{"compound": "tetragonal IrY2O6", "space_group": "P42/mnm", "method": "DFT (r2SCAN)", "density [g/cm³]": 6.38, "energy above competing phases [meV/atom]": 74, "cohesive energy [eV/atom]": 6.03}
{"compound": "La4Y2O9", "space_group": "C2/m", "method": "DFT (r2SCAN)", "density [g/cm³]": 6.30, "cohesive energy [eV/atom]": 7.01}